compound; system; theory; remark; ²H NMR quadrupolar coupling parameter C_Q [MHz]; η_Q
amorphous InGaZnO4 (a-InGaZnO4); "H atom (of a hydroxyl; nearest O at 0.974 and 2.32 Å; its O has Ga at 1.88 Å (which has 4 O), Zn at 2.09 Å (5 O), Zn at 2.25 Å (5 O)) at interstitial H (charge +1; as a hydroxyl; nearest metals Ga at 2.4 Å, Zn at 2.5 Å, Zn at 2.7 Å, Zn at 2.8 Å and Ga at 3.0 Å)"; LAK on r²SCAN geometries; "such values missed their lab check, which had only other elements; a learned potential made the glass"; 0.272; 0.05
a-InGaZnO (In:Ga:Zn = 2:2:1); "H atom (of a hydroxyl; nearest O at 0.977 and 2.03 Å; its O has Zn at 2.09 Å (which has 4 O), In at 2.16 Å (6 O), Zn at 2.18 Å (6 O)) at interstitial H (charge +1; as a hydroxyl; nearest metals Zn at 2.4 Å, Zn at 2.6 Å, In at 2.7 Å, In at 2.7 Å and In at 2.8 Å)"; LAK on r²SCAN geometries; "such values missed their lab check, which had only other elements; a learned potential made the glass"; 0.261; 0.03